Calculated properties

## Al1 Os1 (space group Pm-3m, #221), freestanding 1.48 nm (110) film, 7 atomic layers, 300 K, current along [1-10]
PBEsol on rescaled r²SCAN geometries results
remark: not checked against measurements
ballistic conductance per width G/W at -0.2 eV relative to the Fermi level: 19.2 G₀/nm
ballistic conductance per width G/W at -0.1 eV relative to the Fermi level: 18.4 G₀/nm
ballistic conductance per width G/W at +0.1 eV relative to the Fermi level: 17.7 G₀/nm
ballistic conductance per width G/W at +0.2 eV relative to the Fermi level: 16.3 G₀/nm

## Re (space group P6_3/mmc, #194), freestanding 1.78 nm (0001) film, 8 atomic layers, 300 K, current along [11-20]
r²SCAN results
remark: not checked against measurements
ballistic electrical conductance per unit transverse length: 23.1 G₀/nm
G_ballistic/A: 1.00 ×10¹⁵ S/m²
bulk-normalized ballistic conductance per area: 0.903
(σ/τ)/(σ/τ)_bulk at equal constant τ: 0.982

## Al3 Hf1 (space group I4/mmm, #139), freestanding 1.99 nm (001) film, D022 structure, 9 atomic layers, both faces Al-terminated, 300 K, current along [010]
r²SCAN results
remark: not checked against measurements
ballistic electrical conductance per unit transverse length: 10.9 G₀/nm
G_ballistic/A: 0.424 ×10¹⁵ S/m²
bulk-normalized ballistic conductance per area: 0.814
(σ/τ)/(σ/τ)_bulk at equal constant τ: 0.616

## As1 Nb1 (space group I4_1md, #109), freestanding 1.13 nm (112) film, 10 atomic layers, unlike faces with the top one Nb-terminated, with 3.2 F atoms/nm² adsorbed in an ordered layer on the top face, 300 K, current along [11-1]
r²SCAN results
remark: not checked against measurements; magnetic here, unlike the bulk, perhaps spuriously; functionals differ widely on its moments; very sensitive to the Fermi level
ballistic electrical conductance per unit transverse length: 0.656 G₀/nm
G_ballistic/A: 0.0449 ×10¹⁵ S/m²
bulk-normalized ballistic conductance per area: 1.51
(σ/τ)/(σ/τ)_bulk at equal constant τ: 0.657
majority-spin fraction of the ballistic conductance: 85 %
ballistic conductance relative to the clean film along the same crystal direction: 0.619

## Al3 Ir1 (space group P6_3/mmc, #194), freestanding 1.07 nm (11-20) film, 5 atomic layers, 300 K, current along [0001]
PBEsol + non-self-consistent spin-orbit coupling on rescaled r²SCAN geometries results
remark: not checked against measurements
ballistic conductance per width G/W at -0.2 eV relative to the Fermi level: 3.47 G₀/nm
ballistic conductance per width G/W at -0.1 eV relative to the Fermi level: 3.19 G₀/nm
ballistic conductance per width G/W at +0.1 eV relative to the Fermi level: 3.15 G₀/nm
ballistic conductance per width G/W at +0.2 eV relative to the Fermi level: 3.47 G₀/nm

## Si2 Zr1 (space group Cmcm, #63), freestanding 1.91 nm (110) film, 32 atomic layers, both faces Si-terminated and cut 0.37 Å above the next Si layer, 300 K, current along [1-10]
PBEsol + non-self-consistent spin-orbit coupling on rescaled r²SCAN geometries results
remark: not checked against measurements
ballistic electrical conductance per unit transverse length: 4.05 G₀/nm
G_ballistic/A: 0.166 ×10¹⁵ S/m²
bulk-normalized ballistic conductance per area: 0.687
(σ/τ)/(σ/τ)_bulk at equal constant τ: 0.365

## TiAl (space group P4/mmm), free-standing 1.83 nm thick (110) film, indices of the four-atom cell, 13 atomic layers, both faces Al-terminated, 300 K, current along [1-10]
RPBE on rescaled r²SCAN geometries results
remark: not checked against measurements; functionals differ widely on its moments
ballistic electrical conductance per unit transverse length: 16.3 G₀/nm
G_ballistic/A: 0.685 ×10¹⁵ S/m²
bulk-normalized ballistic conductance per area: 0.813
(σ/τ)/(σ/τ)_bulk at equal constant τ: 0.712

## Ti (space group P63/mmc), free-standing 0.7 nm thick (0001) film, 3 atomic layers, 300 K, current along [11-20]
PBEsol on rescaled r²SCAN geometries results
remark: not checked against measurements; functionals differ widely on its moments
ballistic electrical conductance per unit transverse length: 10.4 G₀/nm
G_ballistic/A: 1.17 ×10¹⁵ S/m²
bulk-normalized ballistic conductance per area: 1.79
(σ/τ)/(σ/τ)_bulk at equal constant τ: 1.61
majority-spin fraction of the ballistic conductance: 44 %

## Al3 Pd2 (space group P-3m1, #164), freestanding 0.21 nm (11-20) film, 1 atomic layer, 300 K, current along [1-100]
PBEsol + non-self-consistent spin-orbit coupling on rescaled r²SCAN geometries results
remark: not checked against measurements
ballistic conductance per width G/W at -0.2 eV relative to the Fermi level: 2.49 G₀/nm
ballistic conductance per width G/W at -0.1 eV relative to the Fermi level: 2.60 G₀/nm
ballistic conductance per width G/W at +0.1 eV relative to the Fermi level: 2.88 G₀/nm
ballistic conductance per width G/W at +0.2 eV relative to the Fermi level: 2.87 G₀/nm

## Si2 V1 (space group P6_222, #180), freestanding 0.74 nm (10-11) film, 16 atomic layers, both faces Si-terminated and cut 0.60 Å above the next Si layer, 300 K, current along [11-2-3]
RPBE on rescaled r²SCAN geometries results
remark: not checked against measurements; functionals differ widely on its moments
ballistic electrical conductance per unit transverse length: 2.59 G₀/nm
G_ballistic/A: 0.268 ×10¹⁵ S/m²
bulk-normalized ballistic conductance per area: 0.599
(σ/τ)/(σ/τ)_bulk at equal constant τ: 0.246
majority-spin fraction of the ballistic conductance: 49 %

## Ni1 Si1 (space group Pnma, #62), freestanding 1.11 nm (001) film, 16 atomic layers, both faces Si-terminated and cut 0.59 Å above the next Ni layer, with 5.9 F atoms/nm² adsorbed in an ordered layer on the top face, 300 K, current along [100]
r²SCAN results
remark: not checked against measurements
ballistic electrical conductance per unit transverse length: 6.76 G₀/nm
G_ballistic/A: 0.470 ×10¹⁵ S/m²
bulk-normalized ballistic conductance per area: 0.726
(σ/τ)/(σ/τ)_bulk at equal constant τ: 0.453
ballistic conductance relative to the clean film along the same crystal direction: 1.06

## N1 Ti1 (space group Fm-3m, #225), freestanding 1.06 nm (100) film, 5 atomic layers, with 5.6 O atoms/nm² adsorbed in an ordered layer on the top face, 300 K, current along [001]
PBEsol on rescaled r²SCAN geometries results
remark: not checked against measurements; partly reconstructed from the ideal cut
ballistic electrical conductance per unit transverse length: 11.8 G₀/nm
G_ballistic/A: 0.866 ×10¹⁵ S/m²
bulk-normalized ballistic conductance per area: 0.764
(σ/τ)/(σ/τ)_bulk at equal constant τ: 0.639
ballistic conductance relative to the clean film along the same crystal direction: 0.725